Computed values

Crystal, Case, Method, Remark, Result
the reaction HF* → F* + H* on Si-terminated hexagonal MoSi2(10-11), -, RPBE//rev-vdW-DF2, -, activation barrier from the adsorbed reactant 0.52 eV; energy of the transition state relative to the gas-phase reactant 0.45 eV
amorphous SiO₂ with 4.1 OH groups/nm², "surface O atom (bonded to Si, and to Mo of the adsorbate; 0.4 Å below the adsorbate-free surface's top heavy atom) beside the adsorbed product of the step O-H* + O-Mo(NtBu)2(NMe2)* → (O)2Mo(NtBu)2* + HNMe2 (earlier: Mo(NtBu)2(NMe2)2 binds at O-H and loses NMe2 as HNMe2), surface coverage 0.69 nm⁻²", r2SCAN ΔSCF on r2SCAN+rVV10 geometries, "its lab check passed, but had no case like this; one small patch, and a learned potential made the glass; the surface is metastable, as it has a lower form; the product may have lower forms", "core-level O 1s binding energy (from the vacuum level of the adsorbate-free surface, calibrated to one measured line) 536.77 eV; core-level O 1s binding-energy shift (relative to the substrate's own line) -1.44 eV; initial-state part of the O 1s shift (relative to the substrate's own line) -0.59 eV; final-state (screening) part of the O 1s shift (relative to the substrate's own line) -0.85 eV"